DFT results

crystal	space group	system	functional	remark	result
the reaction Ru(CH3)Cp(CO)2* → Ru(CH3)(CO)2* + (Cp)* on Ru(0001) precovered with 10.1 O per nm²	-	1.59 nm² cell	r2SCAN+rVV10//rev-vdW-DF2	the same calculation in rev-vdW-DF2 missed its lab check on clean surfaces' barriers; DFT didn't follow the whole path; the clean surface's value is doubtful; it binds differently on the clean surface	difference in gas-referenced transition-state energy between the covered and clean surfaces (covered − clean) 3.17 eV
the aqueous cleavage of the Ge-O bond of Ge(GeH3)2(OH)-OGeH3 (a cluster model of germanium's native oxide) by HF2⁻	-	3 further explicit waters, etchant at 1 mol/L, associative path	ωB97M-V/C-PCM//B3LYP-D4	this method missed its lab check; no saddle was found, so a constrained structure stands in for it; in ωB97M-V/SMD it lies below a neighboring minimum, so is no barrier from that side	G(TS2) − G(separated reactants) for the Ge–O bond-breaking step at 25 °C 38.2 kJ mol⁻¹
bare (0001) surface of α-Al2O3	-	reaction Al* + In(CH3)3(g) → [1 In in Al's place]* + Al(CH3)3(g) at a top Al atom (originally bonded to 3 O), simulation cell with a 1.37 nm² cross-section parallel to the surface	RPBE//r2SCAN+rVV10	not checked against measurements	ΔE of the conversion reaction 3.29 eV
bare rutile SnO2(110)	-	C atom (in C3H9Si; bonded to 3 H and Si; C-Si 1.88 Å) of reacted SiMe3Cl (split into C3H9Si (on O) and Cl (on Sn)), coverage 0.78 per nm²	r2SCAN+rVV10	other products may be lower	shortest C-H bond distance 1.09 Å; largest bonded C–H distance 1.10 Å; z − z(top heavy atom of the adsorbate-free surface) 1.6 Å
cubic RhAl (rhodium aluminide)	Pm-3m, No. 221	vacancy-mediated Sc diffusion, substituting for Rh, as a complex with a vacant Rh site	r²SCAN	-	net atomic charge of Sc from Bader analysis, lowest-energy state 1.36 e; magnetic moment of Sc in the lowest-energy state 0 Bohr magnetons; defect-induced volume change upon relaxation, lowest-energy state 5.1 Å³; d_min(Sc-Al) in the lowest-energy configuration 2.71 Å; d_min(Sc-Rh) in the lowest-energy configuration 2.91 Å
Ga2O3 with an amorphous structure	-	Ga atom (neighbours O at 1.90, 1.90, 1.95, 1.95 and 1.96 Å; nearest metal Ga at 2.97 Å; 3.22 Å from the defect) at interstitial H (charge +1; as a hydroxyl; nearest metals Ga at 2.5 Å, Ga at 2.5 Å, Ga at 2.7 Å, Ga at 2.9 Å and Ga at 3.1 Å)	r²SCAN	such values missed their lab check; a learned potential made the glass	⁷¹Ga C_Q -6.5 MHz; asymmetry ηQ of the quadrupole coupling tensor 0.48
hexagonal V2AlC (vanadium aluminum carbide)	P63/mmc, No. 194	vacancy-mediated Mo diffusion, substituting for Al, as a complex with a vacant Al site	r²SCAN	-	magnetic moment of Mo in the lowest-energy state 0 Bohr magnetons; defect-induced volume change upon relaxation, lowest-energy state 0.1 Å³; d_min(Mo-V) in the lowest-energy configuration 2.71 Å; d_min(Mo-Al) in the lowest-energy configuration 2.85 Å
zircon-type ZrSiO4	-	complex of Al on the Si site and H in an interstitial position, charge -1, spin 1/2, about C1 symmetry, nucleus: H with 1 O at 0.98 Å and 1 Zr at 2.49 Å, part of the defect, 2.49 Å from the atom with the most spin	r2SCAN on HSE06 geometries	this charge is never the stable one	A_iso(¹H) 12.3 MHz; electron–nuclear dipolar coupling A_dip of ¹H (A∥ = A_iso + 2A_dip) 4.00 MHz; net unpaired spin inside the atomic Voronoi polyhedron 0.017 electrons